{"formula": "amorphous SiO2 with 4.1 OH per nm²", "case": "band of the antisymmetric deformation of CH3 bonded to C (mixed with the scissor of CH2 bonded to two C; 2 modes per cell) at the reacting site after the step O-H* + O-Si(nPr)Cl2* → (O)2Si(nPr)Cl* + HCl (earlier: Si(nPr)Cl3 binds at O-H and loses Cl as HCl), 1.5 nm² cell", "xc": "r2SCAN+rVV10", "remark": "one small patch, and a learned potential made the glass; the product may have lower forms", "band composition (share of the assigned motion) [%]": 79}
{"formula": "a-InGaZnO4 (cooling rate 270 K/ps)", "case": "O atom (neighbours Zn at 1.94 Å (which has 4 O), Ga at 1.95 Å (5 O), In at 2.15 Å (6 O), In at 2.24 Å (6 O)), non-defective cell, melt-quench realization 3, spectrum broadened by 1 eV, photon energies calibrated using the experimental ZnO peak", "xc": "LAK with a full core hole on r2SCAN geometries", "remark": "such values missed their lab check; a learned potential made the glass", "oxygen K-edge photoabsorption onset (defined by σ reaching 0.25 Mb) [eV]": 532.09, "absorption-weighted mean photon energy ⟨E⟩ at the O K edge from 528 to 548 eV [eV]": 538.44, "E_peak (O K-edge XAS, peak 1 of 3) [eV]": 534.9, "O K-edge NEXAFS peak energy (2nd peak out of 3) [eV]": 536.4, "O K-edge absorption peak energy (3rd of 3 peaks) [eV]": 539.7}
{"formula": "β-gallium oxide", "sg": "C2/m", "case": "Ag_Ga center, charge 0, spin 1, on the Ga site with 6 O at a mean 2.00 Å, about Cs symmetry, nucleus: O with 3 Ga at 1.87 to 2.08 Å and 1 Ag at 2.12 Å, 2.12 Å from the atom with the most spin", "xc": "r2SCAN on HSE06 geometries", "¹⁷O nuclear quadrupole coupling e²Qq/h [MHz]": 1.91, "net unpaired spin inside the atomic Voronoi polyhedron [electrons]": 0.188}
{"formula": "an O vacancy with added S near the interface of orthorhombic Hf0.5Zr0.5O2(100) on amorphous SiO2", "case": "0.3 Å into the orthorhombic Hf0.5Zr0.5O2 from interface 1", "xc": "r2SCAN", "remark": "one site in one model; not checked against measurements", "passivation reaction energy (negative if exothermic) exchanging atoms with orthorhombic S8 (Fermi level at mid-gap of orthorhombic Hf0.5Zr0.5O2) [eV]": 0.69, "passivation reaction energy (negative if exothermic) from H2S, releasing H2 (Fermi level at mid-gap of orthorhombic Hf0.5Zr0.5O2) [eV]": 0.97}
{"formula": "otherwise uncovered (110) surface of AlAs", "case": "reaction C(CH3)3* → H* + CH2C(CH3)2(g) (β-hydride elimination; the group's β H atom goes to the Al atom that bore the alkyl) at two bonded surface atoms (Al-C(CH3)3 and bare As), surface supercell of 1.36 nm²", "xc": "HSE06-D3(BJ)//r2SCAN+rVV10", "remark": "not checked against measurements", "overall reaction energy, products separated [eV]": 1.30, "reaction energy to the adsorbed products, before desorption [eV]": 0.87, "energy of desorption of the gaseous product [eV]": 0.43}
{"formula": "N on Si's site near the interface of pseudomorphic Si0.75Ge0.25 on Si(001)", "case": "depth 2.4 Å in Si (interface 1), site coordinated by 4 Si", "xc": "r2SCAN", "remark": "one site in one model; the same calculation in HSE06 missed its lab check", "effective U for charge state 0 [eV]": 0.54}
{"formula": "W2C", "sg": "P-31m", "case": "Hf migration by the vacancy mechanism, on W's site, paired with a vacancy of W", "xc": "r2SCAN", "net atomic charge of Hf from Bader analysis, lowest-energy state [e]": 1.67, "magnetic moment of Hf in the lowest-energy state [μB]": 0, "ground-state relaxation volume [Å³]": 0.2, "shortest Hf-C distance in the lowest-energy state [Å]": 2.18}
{"formula": "out-diffusion of boron at the (110) face of copper", "case": "1.8 at./nm² of B, subsurface-to-surface migration between the most stable sites, starting depth up to 2.15 Å", "xc": "rev-vdW-DF2", "remark": "not checked against measurements; a host atom moved far off its site; the saddle leads to a state with a displaced host atom", "overall classical barrier height (ZPE excluded) [eV]": 0.24, "ΔZPE‡ [eV]": -0.02, "prefactor of the rate constant at 300 °C [s⁻¹]": 6e+12}
{"formula": "non-crystalline Hf2Si2O5N2", "case": "reaction Si-O + NH3 → Si-NH2 + H-O of one molecule with one Si-O bond, product of attack on Si bonded to 4 O at one representative 1.59 Å bond, leaving O bonded to 1 Si and 1 Hf, 129° bond angle at that O", "xc": "r2SCAN+rVV10", "remark": "a learned potential made the glass; other bonds change too", "Bader charge on the attacked Si atom [e]": 3.21, "atoms-in-molecules (AIM) net charge of the leaving oxygen [e]": -1.43, "partial charge (Bader) on the molecule's N [e]": -1.66, "q_Bader(transferred H) [e]": 0.66}
{"formula": "silicon", "case": "Bi_Si–F_i, most stable geometry for each charge state", "xc": "HSE06", "remark": "the pair may not be bound", "Ω_rel for q = +2 with E_F at the valence-band maximum [Å³]": 29.1, "relaxation volume in charge state +2 with the Fermi level at the conduction band minimum [Å³]": 23.4, "(dE_f/dε_∥)_min over orientations, (001) biaxial strain, tension positive, q = +2, E_F = E_VBM [meV/%]": -228, "(dE_f/dε_∥)_max over orientations, (001) biaxial strain, tension positive, q = +2, E_F = E_VBM [meV/%]": -217, "lowest slope of formation energy vs. tensile strain among defect orientations, uniaxial stress along [110], charge +2, Fermi level at the valence band maximum [meV/%]": -150, "strain coefficient of the formation energy (tension positive) for uniaxial loading along [110] with free lateral relaxation, most positive over orientations, charge +2, Fermi level at E_V [meV/%]": -62}
{"formula": "non-crystalline In–Ga–Zn oxide with [In]:[Ga]:[Zn] = 2:1:2", "case": "In atom (neighbours O at 2.12, 2.18, 2.21, 2.23, 2.24 and 2.31 Å; nearest metal Ga at 3.11 Å), sample 6, generated by quenching, no defect introduced", "xc": "r2SCAN ΔSCF", "remark": "not checked against measurements; a learned potential made the glass", "indium 3d core-level binding energy minus its mean value in the film without defects [eV]": 0.15}
{"formula": "bare (110)-oriented Mo", "case": "band of the scissor of CH2 bonded to C and three Mo (one mode per cell) at the reacting site before the step Et* + H* → C2H6 (earlier: C2H6 dissociates at a bond to H), simulation cell of 1.1 nm²", "xc": "rev-vdW-DF2", "remark": "not checked against measurements", "out-of-plane IR intensity per cell [km/mol]": 0.9}
{"formula": "tantalum hemicarbide", "sg": "P-3m1", "case": "solute Zn atoms, element-rich limits at μ_i = μ_i(pure element) or where a vacancy formation energy reaches zero, other compounds neglected", "xc": "PBEsol on r2SCAN geometries", "remark": "the same calculation in r2SCAN missed its lab check", "equilibrium activation energy for diffusion by the Ta vacancy mechanism, relative to its most stable site (Ta-rich limit) [eV]": 8.42, "Q (V_Ta mechanism, equilibrium, C-rich, from the most stable site) [eV]": 7.42}
{"formula": "amorphous indium-zinc oxide (1:3 In:Zn)", "case": "In atom (bonded to 6 O; 3.79 Å from the defect) at interstitial H (charge -1; as a hydroxyl; nearest metals In at 2.6 Å, Zn at 2.7 Å, In at 2.7 Å, Zn at 2.9 Å and Zn at 2.9 Å)", "xc": "LAK on r2SCAN geometries", "remark": "such values missed their lab check, which had only other elements; a learned potential made the glass; it may ionize in a larger cell; metals trap two of the electrons, and in HSE06 such forms are almost never as stable as charge +1; includes a lasting rearrangement of the glass", "¹¹⁵In C_Q [MHz]": 234}
{"formula": "an extra N atom in amorphous W64B20N16", "case": "mean over cells, no tunneling", "xc": "RPBE + harmonic transition-state theory on rescaled r2SCAN geometries and vibrations", "remark": "not checked against measurements; a site's energy may be too low, if the glass itself settled; a most stable site has a host atom moved to another place, and a lower one may have been missed; a cell of the glass isn't fully settled; the settled glass's own saddles weren't calculated, which makes the barrier unsure; exchange with the host's own atoms wasn't searched, and may be easier; for H in metallic glasses such barriers are mostly above the measured ones; a learned potential made the glass; may be off by several orders of magnitude", "log10 diff. coeff. (m²/s) at 25 °C": -45.7, "log10 diff. coeff. (m²/s) at 100 °C": -37.8, "log10 diff. coeff. (m²/s) at 400 °C": -24.0}
{"formula": "alpha-alumina", "case": "Ta_i center, N↑ − N↓ equivalent to 1 μB at q = 0 and 2 μB at q = -1, higher-lying local minimum at q = 0", "xc": "r2SCAN", "remark": "one charge is never the lowest (negative U); the spin is unsure; such values missed their lab check", "structural relaxation energy of the q = 0 state from the atomic positions of the q = -1 state [eV]": 2.22}
{"formula": "ordered GeSe0.75S0.25", "sg": "P-1", "case": "Li_Ge center, chemically ordered alloy, 2i lattice site, coordination shell of 1 S and 2 Se with mean radius 2.53 Å", "xc": "DD-RSH-CAM + a hydrogenic model with r2SCAN's band mass", "remark": "this method missed its lab check", "(0/−) acceptor level above the valence band [eV]": 0.04, "(0/−) acceptor level below the conduction band [eV]": 1.37}
{"formula": "non-crystalline Si2N2O", "case": "reaction Si-O + CH3OH → Si-OCH3 + H-O of one molecule with one Si-O bond, one site picked for a low-lying TS, d(Si–O) = 1.63 Å, ∠Si–O–Si = 122°, attacked Si bound to 3 O + 1 N, leaving O to 2 Si", "xc": "transition-state theory on r2SCAN+rVV10", "remark": "not checked against measurements; a learned potential made the glass; the attacked bond doesn't fully break; no tunnelling or back reaction", "decadic logarithm of the kinetic prefactor in s⁻¹ with the zero-point vibrational term at 900 °C": 13.8}
{"formula": "the reaction CH2N(CH2)CH2* → CH2NCH2* + CH2* on Al/Cu-terminated η2-CuAl(001) (axes b < c < a)", "xc": "harmonic transition-state theory on optB88-vdW//rev-vdW-DF2", "remark": "the same calculation in rev-vdW-DF2 missed its lab check on barriers; a much lower path may exist", "log₁₀ of the forward rate constant k_f (s⁻¹) at 200 °C": -2.8, "log₁₀ of the forward rate constant k_f (s⁻¹) at 300 °C": 0.0, "log₁₀ of the forward rate constant k_f (s⁻¹) at 400 °C": 2.0, "log10 of the reverse reaction rate per site in s⁻¹ at unit coverages and 300 °C": -7.0}
{"formula": "splitting of surface-bound SiH3N(CH3)2 into adsorbed SiH2N(CH3)2 and one hydrogen adatom on the silicon-terminated (111) face of CoSi2 precovered with 9.0 chlorine atoms per square nanometer", "case": "A = 1.12 nm²", "xc": "RPBE//rev-vdW-DF2", "remark": "the surface itself rearranges; the layer rearranges into a higher form than its reference, and a lower one may exist; may include a further rebuilding of the surface", "transition-state energy relative to the gas-phase reactant [eV]": 2.09}
{"formula": "C on O's site with added H near the interface of amorphous Al2O3 on amorphous In3GaZn2O8", "case": "0.3 Å into the amorphous Al2O3 from interface 1", "xc": "HSE06", "remark": "one site in one model; includes a wider rearrangement of the stack; an unsure charge correction; the passivant doesn't stay bonded at the defect; not checked against measurements", "hydrogen binding energy (positive when bound, relative to the free atom) for E_F at the top of the valence band of amorphous In3GaZn2O8 [eV]": 5.47, "detachment energy of hydrogen as a free atom when the Fermi level lies at midgap of amorphous In3GaZn2O8 [eV]": 4.34, "energy released on binding a free H atom, with the Fermi level at the conduction-band minimum of amorphous In3GaZn2O8 [eV]": 3.26}
{"formula": "bare Cu2O(111)", "case": "F atom (bonded to C; one of 6 alike) of intact adsorbed hexafluoroacetylacetone (enol), coverage 0.81 per nm²", "xc": "r2SCAN on r2SCAN+rVV10 geometries", "remark": "another termination may be more stable; the surface is metastable, as it has a lower form; includes a rearrangement of the slab; at best metastable, as a reacted form is lower; less sure, as electrons probably drifted into a level that the hole pulls down", "net Bader charge of the core-ionized fluorine atom, core-hole charge included [e]": 0.03, "adsorbate's uptake of Bader electrons in response to core ionisation (overstates the charge transfer)": 0.16}
{"formula": "molybdenum phosphide", "sg": "P-6m2", "case": "vacancy-mediated migration of iridium, substitutional on the P site, paired with V_P", "xc": "r2SCAN", "net atomic charge of Ir from Bader analysis, lowest-energy state [e]": -0.67, "magnetic moment of Ir in the lowest-energy state [μB]": 0, "ground-state relaxation volume [Å³]": -2.6, "shortest Ir-P distance in the lowest-energy state [Å]": 2.39, "shortest Ir-Mo distance in the lowest-energy state [Å]": 2.55}
{"formula": "SiHCl3 on the fluorinated (111) surface of bixbyite Y2O3 carrying 3.1 bridging F atoms per nm²", "case": "coverage 0.52 per nm², reacted: split into SiHCl2 (on O and Y) and Cl (on Y), 1 Si-Cl bond opened", "xc": "RPBE-D3//r2SCAN+rVV10", "remark": "not checked against measurements; other products may be lower", "E_ads for reactive adsorption from the gas phase (negative if exothermic) [eV]": -2.60}